DFT results

* CF3 adsorbed on bare Ru(0001), coverage 0.99 per nm², intact: rev-vdW-DF2 min. d(C–Ru), adsorbate C to surface Ru 2.10 Å